DFT results

| Formula | Case | Method | Remark | ΔE‡ for motion of the undefected domain wall, same area of wall [eV] |
|---|---|---|---|---|
| Y in place of Hf at the 180° domain wall on (010) in polar orthorhombic (Pca21) Hf0.5Zr0.5O2 | with the tetragonal pattern kept and the polar layers in register, cations ordered in planes that alternate along c, at -2% biaxial strain across the polar axis, charge -1, defect at (0, 0, 0) of the non-polar parent's cell, one defect per 53 Å² of wall, wall moving with oxygen staying in its cation tetrahedron | r2SCAN+rVV10 | not checked against measurements | 0.116 |
| yttrium substituted for hafnium at the head-to-tail 90° domain wall on the (011) plane of HfO2 (space group Pca2_1) | a twin that exchanges b and c, by the operation (a,c,b), charge -1, defect at (0, 0, 0) of the non-polar parent's cell, one defect per 74 Å² of wall, wall moving with oxygen staying in its cation tetrahedron | PBEsol on r2SCAN+rVV10 geometries | not checked against measurements | 0.079 |
| La in place of Hf at the 180° domain wall on (100) in polar orthorhombic (Pca21) HfO2 | with the tetragonal pattern reversed and the polar layers in register, charge -1, defect at (0, 0, 0) of the non-polar parent's cell, one defect per 51 Å² of wall, wall moving with oxygen crossing the cation plane | PBEsol on r2SCAN+rVV10 geometries | not checked against measurements | 0.103 |
| Mg substituting for Ga at the 180° domain wall on (10-10) in wurtzite GaN | the zigzag inversion boundary IDB*, charge -1, one defect per 197 Å² of wall, wall moving held flat | HSE06 on r2SCAN+rVV10 geometries | not checked against measurements | 6.651 |
| Al substituting for Hf paired with an O vacancy at the 180° domain wall on (100) in polar orthorhombic (Pca2₁) Hf0.5Zr0.5O2 | with the tetragonal pattern kept and the polar layers in register, cations ordered in planes that alternate along c, charge +1, defect at (0, 0, 0) and (0.25, -0.25, -0.25) of the non-polar parent's cell, 3-fold O site, one defect per 51 Å² of wall, wall moving with oxygen staying in its cation tetrahedron | HSE06 on r2SCAN+rVV10 geometries | not checked against measurements; depends on the cell's width | 0.297 |
| vacancy of O at the 180° domain wall on (11-20) in R3c LiNbO3 | the Y wall, charge +2, defect at (0.875, 0.25, 0.625) of the non-polar parent's rhombohedral cell, one defect per 82 Å² of wall | HSE06 on r2SCAN+rVV10 geometries | not checked against measurements | 0.219 |
| Be substituting for Al at the 180° domain wall on (10-10) in wurtzite AlN | the zigzag inversion boundary IDB*, charge -1, one defect per 185 Å² of wall, wall moving held flat | r2SCAN+rVV10 | not checked against measurements | 6.034 |
| Al substituting for Hf paired with an O vacancy at the 180° domain wall on (010) in polar orthorhombic (Pca2₁) HfO2 | with the tetragonal pattern kept and the polar layers in register, charge +1, defect at (0, 0, 0) and (-0.25, -0.25, -0.25) of the non-polar parent's cell, 3-fold O site, one defect per 53 Å² of wall, wall moving with oxygen staying in its cation tetrahedron | LDA on r2SCAN+rVV10 geometries | not checked against measurements | 0.191 |
| Ta in place of Hf paired with N in place of O at the 180° domain wall on (010) in polar orthorhombic (Pca21) Hf0.5Zr0.5O2 | with the tetragonal pattern kept and the polar layers in register, cations ordered in planes that alternate along c, charge 0, defect at (0, 0, 0) and (0.25, -0.25, 0.25) of the non-polar parent's cell, 3-fold O site, one defect per 53 Å² of wall, wall moving with oxygen staying in its cation tetrahedron | r2SCAN+rVV10 | not checked against measurements | 0.141 |
| missing O atom at the (100) 180° domain wall of ferroelectric orthorhombic HfO2 (space group Pca2₁) | with the tetragonal pattern reversed and the polar layers in register, charge +2, defect at (0.25, 0.75, 0.25) of the non-polar parent's cell, 3-fold O site, one defect per 51 Å² of wall, wall moving with oxygen crossing the cation plane | LDA on r2SCAN+rVV10 geometries | not checked against measurements | 0.124 |
| polar orthorhombic Pca2₁ HfO2 with a proton bound to O at the 180° domain wall on (100) | with the tetragonal pattern kept and the polar layers in register, charge +1, defect at (0.25, 0.25, 0.25) of the non-polar parent's cell, 4-fold O site, one defect per 51 Å² of wall, wall moving with oxygen staying in its cation tetrahedron | PBEsol on r2SCAN+rVV10 geometries | not checked against measurements; depends on the cell's width | 0.321 |
| Zr substituting for Al at the 180° domain wall on (21-30) in wurtzite AlN | an IDB* with a kink every 2½ cells, whose step moves those kinks, charge +1, one defect per 82 Å² of wall | LDA on r2SCAN+rVV10 geometries | not checked against measurements | 0.976 |
| La impurity replacing Hf at the 180° DW on (100) in the polar o-phase (Pca2_1) of Hf0.5Zr0.5O2 | with the tetragonal pattern reversed and the polar layers in register, cations ordered in planes that alternate along c, charge -1, defect at (0, 0, 0) of the non-polar parent's cell, one defect per 51 Å² of wall, wall moving with oxygen crossing the cation plane | HSE06 on r2SCAN+rVV10 geometries | not checked against measurements | 0.106 |
| La substituting for Zr paired with an O vacancy at the 180° domain wall on (010) in polar orthorhombic (Pca2₁) ZrO2 | with the tetragonal pattern reversed and the polar layers in register, which is locally Pbca, charge +1, defect at (0, 0, 0) and (-0.25, -0.25, 0.25) of the non-polar parent's cell, 3-fold O site, one defect per 54 Å² of wall, wall moving with oxygen crossing the cation plane | r2SCAN on r2SCAN+rVV10 geometries | not checked against measurements | 0.688 |
| Sr impurity replacing Zr at the 180° DW on (010) in the polar o-phase (Pca2_1) of ZrO2 | with the tetragonal pattern reversed and the polar layers in register, which is locally Pbca, charge -2, defect at (0, 0, 0) of the non-polar parent's cell, one defect per 54 Å² of wall, wall moving with oxygen crossing the cation plane | HSE06 on r2SCAN+rVV10 geometries | not checked against measurements | 0.768 |
| proton bound to O at the 180° domain wall on (100) in tetragonal PbTiO3 | with a and b clamped to SrTiO3, charge +1, defect at (0.5, 0, 0.5) of the non-polar parent's cell, one defect per 65 Å² of wall, wall moving held flat | r2SCAN on r2SCAN+rVV10 geometries | not checked against measurements | 0.331 |
| Fe in place of Ti at the 180° domain wall on (100) in tetragonal PbTiO3 | with a and b clamped to SrTiO3, charge -1, defect at (0.5, 0.5, 0.5) of the non-polar parent's cell, one defect per 65 Å² of wall, wall moving held flat | r2SCAN+rVV10 | not checked against measurements | 0.317 |
| missing O atom at the (100) 180° domain wall of ferroelectric orthorhombic ZrO2 (space group Pca2₁) | with the tetragonal pattern reversed and the polar layers in register, charge +2, defect at (0.25, 0.75, 0.25) of the non-polar parent's cell, 3-fold O site, one defect per 51 Å² of wall, wall moving with oxygen crossing the cation plane | r2SCAN+rVV10 | not checked against measurements | 0.077 |
| wz-AlN with V_N at the 180° DW on (10-10) | the zigzag inversion boundary IDB*, charge +3, one defect per 185 Å² of wall, wall moving held flat | HSE06 on r2SCAN+rVV10 geometries | not checked against measurements | 5.947 |
| Sc impurity replacing Hf at the 180° DW on (100) in the polar o-phase (Pca2_1) of HfO2 | with the tetragonal pattern kept and the polar layers in register, charge -1, defect at (0, 0, 0) of the non-polar parent's cell, one defect per 51 Å² of wall, wall moving with oxygen staying in its cation tetrahedron | LDA on r2SCAN+rVV10 geometries | not checked against measurements; depends on the cell's width | 0.316 |
| Ca impurity replacing Hf at the 180° DW on (010) in the polar o-phase (Pca2_1) of Hf0.5Zr0.5O2 | with the tetragonal pattern reversed and the polar layers in register, which is locally Pbca, cations ordered in planes that alternate along c, charge -2, defect at (0, 0, 0) of the non-polar parent's cell, one defect per 53 Å² of wall, wall moving with oxygen crossing the cation plane | PBEsol on r2SCAN+rVV10 geometries | not checked against measurements | 0.729 |
| missing O atom at the (100) 180° domain wall of ferroelectric orthorhombic Hf0.5Zr0.5O2 (space group Pca2₁) | with the tetragonal pattern kept and the polar layers in register, cations ordered in planes that alternate along c, charge +2, defect at (0.25, 0.25, 0.25) of the non-polar parent's cell, 4-fold O site, one defect per 51 Å² of wall, wall moving with oxygen staying in its cation tetrahedron | PBEsol on r2SCAN+rVV10 geometries | not checked against measurements; depends on the cell's width | 0.294 |
| Zn substituting for Ga at the 180° domain wall on (10-10) in wurtzite GaN | the zigzag inversion boundary IDB*, charge -1, one defect per 99 Å² of wall, wall moving held flat | HSE06 on r2SCAN+rVV10 geometries | not checked against measurements | 3.425 |
| Bi_Pb substitutional defect at the 180° DW on (100) in tetragonal PbTiO3 | with a and b clamped to SrTiO3, charge +1, defect at (0, 0, 0) of the non-polar parent's cell, one defect per 65 Å² of wall, wall moving held flat | HSE06 on r2SCAN+rVV10 geometries | not checked against measurements; may not be converged with the cell's length | 0.402 |